First-principles data

## cubic Laves phase HfW2
DFT-PBE results
density of electronic states g(E) within roughly 0.2 eV on either side of the Fermi level: 0.440 states/eV per atom